Calculated properties

Within the Bethe-Salpeter equation for an X-ray absorption spectrum (on r2SCAN's bands), YScO2(O2) (Cm) (remark: at one of O's 4 sites) is found to have a cross-section at the first peak of the O K edge by the Bethe-Salpeter equation of 1.64 Mb.
Bi2Hg3O6 (R-3c) (element: O) was studied in the Bethe-Salpeter equation for an X-ray absorption spectrum (on r2SCAN's bands), where its cross-section at the first peak of the O K edge by the Bethe-Salpeter equation equals 1.99 Mb.
Within the Bethe-Salpeter equation for an X-ray absorption spectrum (on r2SCAN's bands), BiNOF6 (R3) is found to have a cross-section at the first peak of the O K edge by the Bethe-Salpeter equation of 10.54 Mb.
Within the Bethe-Salpeter equation for an X-ray absorption spectrum (on r2SCAN's bands), CuGaOS (P2_1/c) is found to have a cross-section at the first peak of the O K edge by the Bethe-Salpeter equation of 2.25 Mb.
MgAlNOF6 (Ima2) was studied in the Bethe-Salpeter equation for an X-ray absorption spectrum (on r2SCAN's bands), where its cross-section at the first peak of the O K edge by the Bethe-Salpeter equation equals 6.45 Mb.
Within the Bethe-Salpeter equation for an X-ray absorption spectrum (on r2SCAN's bands), CaCuOI2 (P-3m1) is found to have a cross-section at the first peak of the O K edge by the Bethe-Salpeter equation of 5.36 Mb.
SbNOF6 (P1) was studied in the Bethe-Salpeter equation for an X-ray absorption spectrum (on r2SCAN's bands), where its cross-section at the first peak of the O K edge by the Bethe-Salpeter equation equals 9.68 Mb.
Within the Bethe-Salpeter equation for an X-ray absorption spectrum (on r2SCAN's bands), (OF2)(SF6) (P1) is found to have a cross-section at the first peak of the O K edge by the Bethe-Salpeter equation of 10.75 Mb.
(S12)(CO2) (C2/m) was studied in the Bethe-Salpeter equation for an X-ray absorption spectrum (on r2SCAN's bands), where its cross-section at the first peak of the O K edge by the Bethe-Salpeter equation equals 6.32 Mb.
Within the Bethe-Salpeter equation for an X-ray absorption spectrum (on r2SCAN's bands), MgAl3NOF12 (Cm) is found to have a cross-section at the first peak of the O K edge by the Bethe-Salpeter equation of 8.99 Mb.
Cs3KNa2Y2(O2)F10 (Immm) was studied in the Bethe-Salpeter equation for an X-ray absorption spectrum (on r2SCAN's bands), where its cross-section at the first peak of the O K edge by the Bethe-Salpeter equation equals 5.84 Mb.
Within the Bethe-Salpeter equation for an X-ray absorption spectrum (on r2SCAN's bands), RuCO3 (R-3c) is found to have a cross-section at the first peak of the O K edge by the Bethe-Salpeter equation of 1.85 Mb.
NOF3 (R3m) was studied in the Bethe-Salpeter equation for an X-ray absorption spectrum (on r2SCAN's bands), where its cross-section at the first peak of the O K edge by the Bethe-Salpeter equation equals 5.27 Mb.
V3(O2)F13 (P-1) was studied in the Bethe-Salpeter equation for an X-ray absorption spectrum (on r2SCAN's bands) (remark: at one of O's 2 sites), where its cross-section at the first peak of the O K edge by the Bethe-Salpeter equation equals 2.04 Mb.
Within the Bethe-Salpeter equation for an X-ray absorption spectrum (on r2SCAN's bands), Cs2Sb2(O2)F10 (P2/m) is found to have a cross-section at the first peak of the O K edge by the Bethe-Salpeter equation of 5.21 Mb.
Within the Bethe-Salpeter equation for an X-ray absorption spectrum (on r2SCAN's bands), Ag2NOF7 (P2_1) is found to have a cross-section at the first peak of the O K edge by the Bethe-Salpeter equation of 8.86 Mb.
Ag3NOF8 (P4/n) was studied in the Bethe-Salpeter equation for an X-ray absorption spectrum (on r2SCAN's bands), where its cross-section at the first peak of the O K edge by the Bethe-Salpeter equation equals 9.40 Mb.
TaOF3 (I4/m) was studied in the Bethe-Salpeter equation for an X-ray absorption spectrum (on r2SCAN's bands), where its cross-section at the first peak of the O K edge by the Bethe-Salpeter equation equals 3.17 Mb.
AlWO4 (C2/m) was studied in the Bethe-Salpeter equation for an X-ray absorption spectrum (on r2SCAN's bands) (remark: at one of O's 3 sites), where its cross-section at the first peak of the O K edge by the Bethe-Salpeter equation equals 1.40 Mb.
TaOI2Br (C2/m) was studied in the Bethe-Salpeter equation for an X-ray absorption spectrum (on r2SCAN's bands), where its cross-section at the first peak of the O K edge by the Bethe-Salpeter equation equals 3.01 Mb.
Within the Bethe-Salpeter equation for an X-ray absorption spectrum (on r2SCAN's bands), K4Hf2(O2)F10 (C2/m) is found to have a cross-section at the first peak of the O K edge by the Bethe-Salpeter equation of 6.02 Mb.
(NO2)BiF6 (Cmmm) was studied in the Bethe-Salpeter equation for an X-ray absorption spectrum (on r2SCAN's bands), where its cross-section at the first peak of the O K edge by the Bethe-Salpeter equation equals 7.66 Mb.
(OF2)(CF4) (Imm2) was studied in the Bethe-Salpeter equation for an X-ray absorption spectrum (on r2SCAN's bands), where its cross-section at the first peak of the O K edge by the Bethe-Salpeter equation equals 10.67 Mb.
Within the Bethe-Salpeter equation for an X-ray absorption spectrum (on r2SCAN's bands), AlNOF4 (P4bm) is found to have a cross-section at the first peak of the O K edge by the Bethe-Salpeter equation of 10.24 Mb.